Calculated properties

Crystal; Case; Method; Remark; κ_lat(300 K) at a defect concentration of 1×10¹⁷ cm⁻³ [W/(m K)]; Lattice thermal conductivity at 300 K for a defect concentration of 1 × 10¹⁸ cm⁻³ [W/(m K)]; Lattice thermal conductivity at 300 K for a defect concentration of 1 × 10¹⁹ cm⁻³ [W/(m K)]; 300 K lattice thermal conductivity at a defect density of 1E20 cm-3 [W/(m K)]
4H-silicon carbide; substitutional cadmium on the silicon site, 4H phase, defect on the Si h site, charge state -2, without free-carrier scattering, orientationally averaged; PBEsol (partly with r2SCAN force constants) + T-matrix and Boltzmann transport; "the same calculation in r2SCAN missed its lab check on dopants that give free carriers; the defect's scattering is probably a little low; from a small supercell, whose images affect the defect strongly"; 418; 382; 294; 152